DFT results

Calculations on rhombohedral Fe₃In₂ (No. 166) with PET-OMat-S (machine-learned potential) yield a Hill-averaged shear modulus GH of 34.27 GPa, an E_VRH of 90.69 GPa, an elastic constant C11 of 154.4 GPa, an elastic constant C12 of 85.39 GPa, an elastic constant C13 of 39.48 GPa and an elastic constant C33 of 140.9 GPa. Calculations on tetragonal Ga₄NAs₃ (No. 121) with GGA-PBE yield a calculated band gap of 0.00 eV. As measured, unstrained Li2S (Fm-3m) has a bulk modulus of 52 GPa. With r²SCAN+D3(BJ), we obtain for cubic Li₂S (No. 225) (constrained to the Li₂Se lattice) a bulk elastic modulus of 24 GPa. With PBE+D3(BJ), we obtain for monoclinic ordered TiS₁.₇₅Te₀.₂₅ (No. 6) (+2% (001) biaxial strain, out-of-plane dimension fixed) an average nearest-neighbor distance of 2.434 Å, a minimum distance from Ti to its nearest neighbors of 2.355 Å and a longest Ti–X distance (X = first-shell neighbor) of 2.535 Å. With PBE+U, we obtain for cubic Sr₂CrVO₆ (No. 225) a unit-cell parameter a of 7.802 Å. Calculations on LiAlTi2O6 (Pmm2) (at 9 GPa) with HSE yield a calculated band gap of 2.98 eV. Calculations on cubic VPd₃ (No. 221) with GGA-PBE (remark: not the ground state) yield an elastic constant C12 of 142.9 GPa, an elastic constant C44 of 109.4 GPa, a highest spin moment of any atom of 1.402 μ_B, a direction-averaged Drude plasma frequency of 4.146 eV, an orientation-averaged ρλ product of 8.917 10⁻¹⁶ Ω m² and a VRH Poisson's ratio of 0.299. Calculations on trigonal Cd₄Hg₂SSe₅ (No. 156) (+1% strain applied along the [0001] axis) with DFT-LDA yield a strain energy Es of 0.512 meV atom⁻¹ and a stress along the uniaxial loading direction (positive for tension) of 0.668 GPa. With rSCAN, we obtain for trigonal WS₂ (No. 164) (remark: doubtful: it includes the strain energy of another functional's geometry) a total energy per atom referenced to the 2H (trigonal prismatic) polymorph of 322.2 meV atom⁻¹. Calculations on trigonal Rb₄GaVF₁₂ (No. 164) (-1.5% strain applied along the [0001] axis) with GGA-PBEsol (remark: doubtful) yield a calculated band gap of 1.21 eV. Calculations on tetragonal LaBiAl₂O₆ (No. 123) with SevenNet-l3i5+D3(BJ) (machine-learned potential) yield a formation enthalpy of -2.79 eV/atom. As measured, unstrained LaAlO3 (amorphous) has a band gap of 5.6 eV. Calculations on cubic LaAlO3 (Pm-3m) (-1% biaxial strain in the (001) plane) with HSE yield a calculated band gap of 4.64 eV.